Calculated properties

AlScO₃ perovskite [Pnma], +1.5% axial strain in the [001] direction
functional: GGA-PBEsol
remark: doubtful: the differences between the cells may be largely numerical noise or rounding
harmonic mean of the directional hole effective masses: 1.066 m0

tetragonal TaYO₄ [P4̄m2]
functional: LDA
harmonic mean of the directional hole effective masses: 1.329 m0

rhombohedral Sc₂O₃ [R3m]
functional: GGA-PBE
harmonic mean of the directional hole effective masses: 0.953 m0

trigonal Ga₃InAl₂As₆ [P31m], biaxially strained by +1.6% in the (0001) plane
functional: PBE+D3(BJ)
harmonic mean of the directional hole effective masses: 0.091 m0

monoclinic ordered ZnGe₀.₅Si₀.₅N₂ [P2₁], +4.5% shear deformation between [001] and [010]
functional: GGA-PBEsol
harmonic mean of the directional hole effective masses: 0.714 m0
strain energy per atom: 6.728 meV atom⁻¹
τ_shear: 4.434 GPa

orthorhombic ordered Sn₀.₅Ge₀.₅S₀.₅Se₀.₅ [Pmc2₁], biaxially strained by +2% in the (001) plane
functional: rev-vdW-DF2
harmonic mean of the directional hole effective masses: 0.374 m0
strain energy per atom: 4.430 meV atom⁻¹
mean biaxial stress (tension positive): 1.476 GPa

YScAl2N4 [Pmm2], -2% biaxial strain in the (001) plane
functional: LDA
harmonic mean of the directional hole effective masses: 0.425 m0

orthorhombic Al₂LuLaO₆ [Imm2], biaxially strained by -1.5% in the (100) plane
functional: GGA-PBE
remark: doubtful
harmonic mean of the directional hole effective masses: 1.785 m0